Calculated properties

With r2SCAN + SOC, we obtain for cubic CaFrBr3 [Pm-3m] a Δ_SO of 0.26 eV, a SOC-induced valence-band spin splitting of 0.00 meV, a spin-splitting coefficient α_VB of 0.00 eV Å, a spin splitting Δ_CB of 0.00 meV and a CB spin-splitting coefficient α of 0.00 eV Å.
With r2SCAN + SOC, we obtain for cubic AlIn3Sb4 [P-43m] a Δ_SO of 0.70 eV, a SOC-induced valence-band spin splitting of 0.00 meV and a spin splitting Δ_CB of 0.00 meV.
Calculations on NiAs-type MgSe [P63/mmc] with r2SCAN + SOC yield a Δ_SO of 0.41 eV, a SOC-induced valence-band spin splitting of 0.00 meV, a spin-splitting coefficient α_VB of 0.00 eV Å, a spin splitting Δ_CB of 0.00 meV and a CB spin-splitting coefficient α of 0.00 eV Å.
Calculations on Tl4RhSbCl12 [P4/mmm] with r2SCAN + SOC yield a Δ_SO of 0.18 eV, a SOC-induced valence-band spin splitting of 0.00 meV, a spin-splitting coefficient α_VB of 0.00 eV Å, a spin splitting Δ_CB of 0.00 meV and a CB spin-splitting coefficient α of 0.00 eV Å.
With r2SCAN + SOC, we obtain for CsRbBrCl [F-43m] a Δ_SO of 0.27 eV, a SOC-induced valence-band spin splitting of 0.00 meV and a spin splitting Δ_CB of 0.00 meV.
With r2SCAN + SOC, we obtain for cubic Y5LiSe8 [F-43m] a Δ_SO of 0.35 eV, a SOC-induced valence-band spin splitting of 0.00 meV and a spin splitting Δ_CB of 0.00 meV.
Calculations on cubic PbS2 [Pa-3] with r2SCAN + SOC yield a Δ_SO of 0.048 eV, a SOC-induced valence-band spin splitting of 0.00 meV, a spin-splitting coefficient α_VB of 0.00 eV Å, a spin splitting Δ_CB of 0.00 meV and a CB spin-splitting coefficient α of 0.00 eV Å.
With r2SCAN + SOC, we obtain for cubic AcAs [Fm-3m] a Δ_SO of 0.44 eV, a SOC-induced valence-band spin splitting of 0.00 meV, a spin-splitting coefficient α_VB of 0.00 eV Å, a spin splitting Δ_CB of 0.00 meV and a CB spin-splitting coefficient α of 0.00 eV Å.